r2SCAN run on Sn5Li13 (P-3m1) finished: Fermi-level density of states g(EF) in the presence of SOC = 0.17 per eV per atom
r2SCAN run on Pt4Mg4La3 (Immm) finished: Fermi-level density of states g(EF) in the presence of SOC = 0.53 per eV per atom, E_coh with spin-orbit coupling = 4.48 eV/atom